We ran r2SCAN meta-GGA on Mg3Rh3Ga2B (space group P-62m) and found that its B quadrupolar coupling constant CQ (absolute value) is 0.506 MHz and its highest zero-field quadrupole resonance frequency of the B nuclei is 0.253 MHz. We ran r2SCAN meta-GGA on YCrOTe2 (space group C2/m) and found that its net spin magnetic moment including spin–orbit interaction is 3.12 μB per formula unit.